Computed values

PET-OMat-S (machine-learned potential) gives SnZn4Se5 (I4/mmm) an energy of formation of -0.4 eV/atom.